Simulation summary

Crystal & Space group & Theory & Near-Fermi-level density of states (DOS, window half-width ≈ 0.2 eV) [states/eV per atom] & Average electron speed at the Fermi level [10⁵ m/s] \\
\hline
HfPtPdZn & I$\bar{4}$m2 & HSE & 0.170 & 3.356 \\